Task: estimate the r²SCAN+rVV10 result for an isolated slab with 8 metal-atom layers built from bulk P21/c Hf₀.₅Zr₀.₅O₂ in the (1̄01) orientation (hafnium and zirconium occupying alternate planes, 3 NH₃ added to each face of the 35 Å² cell) (remark: not checked against measurements; some molecules are loosely bound and turn easily; sensitive to the arrangement of H; the k-mesh can miss a band edge).
Answer: ionization energy averaged over both surfaces 4.75 eV, EA (average of both surfaces) 0.64 eV and calculated band-gap energy (counting any surface states) 4.1 eV

Task: estimate the r²SCAN+rVV10 result for a free-standing (001) film of 3 cation layers cut from monoclinic (P21/c) HfO2 (bare) (remark: the same calculation in HSE06 missed its lab check; it may have no barrier to the lower form; only metastable; the k-mesh can miss a band edge).
Answer: bulk-referenced ionization potential on the side with the higher vacuum level 7.85 eV and ionisation potential from the bulk valence band maximum at the lower-vacuum-level face 7.62 eV